Calculated properties

crystal, functional, ΔHr at 298 K [eV]
reaction MoF6(gas) + 3/2 N2H4(gas) ⟶ Mo(solid) + 3/2 N2(gas) + 6 HF(gas), CCSD(T) with measured sublimation enthalpies, -2.55